DFT results

Formula & Functional & Remark & Thermochemical threshold energy at 0 K [eV] \\
\hline
ionizing collision of an electron with a free AsHF molecule producing AsF + H⁺ + 2e & CCSD(T)//ωB97X-D3(BJ) & not checked against measurements & 16.36 \\
the gas-phase ion-pair formation e⁻ + CHF3 → CHF2⁺ + F⁻ + e⁻ & r²SCAN-D4//ωB97X-D3(BJ) & not checked against measurements & 10.81 \\